monoclinic K2AsBr5 [C2] / r2SCAN / volumetric mass density: 2.783 g/cm^3 / average nearest-neighbour interatomic distance: 2.747 angstrom / a: 13.85 angstrom / unit cell dimension b: 6.183 angstrom / c: 9.090 angstrom / lattice angle β of the conventional cell: 122.1 deg